DFT results

Calculations on vacancy-assisted Ag migration in NiSi2 (nickel disilicide) [Fm-3m] (begun from Ag on an Ni site and an Ni vacancy, lowest pair configuration with Ag relocated to an Si site) with PBEsol on r2SCAN geometries (remark: not checked against measurements; an upper bound; activation energies built on it missed their lab check) yield a 3D migration barrier of 3.40 eV and a highest transition-state energy among the impurity hops, referenced to the ground-state impurity–vacancy complex of 3.17 eV. With PBEsol on r2SCAN geometries, we obtain for Na migration by the vacancy mechanism in RhAl [Pm-3m] (on Rh's site, paired with a vacancy of Rh) (remark: not checked against measurements; an upper bound; activation energies built on it missed their lab check) a 3D migration barrier of 3.50 eV and a highest transition-state energy among the impurity hops, referenced to the ground-state impurity–vacancy complex of 1.58 eV.